Calculations on CaLaCoNbO6 (Pc, No. 7) with r2SCAN yield a volume of 12.3 A^3/atom. Calculations on RaGe6N8 (Imm2, No. 44) with an optimally tuned hybrid (PBE-based) yield a tuned short-range Fock exchange fraction α of 21.2 % and a spread of the WF selected for tuning of 1.53 Å². With r2SCAN+rVV10, we obtain for CsZn4As3(001) surface (P4/mmm, No. 123) an ionization energy of 1.41 eV. Calculations on La3Sc5O12 (Ia-3d) with Boltzmann equation in r2SCAN yield a wave-like tunneling fraction of the lattice thermal conductivity at room temperature from the Boltzmann transport equation with r2SCAN of 23.21 %, an anisotropy factor κ_lat(max)/κ_lat(min) at room temperature from the BTE with the r2SCAN meta-GGA of 1.00, a lattice thermal conductivity along the least conductive direction at room temperature (BTE, r2SCAN) of 3.76 W m-1 K-1, a r2SCAN average phonon linewidth-to-frequency ratio at room temperature of 2.4 % and a r2SCAN direction-averaged lattice thermal conductivity κL at room temperature of 3.76 W m-1 K-1.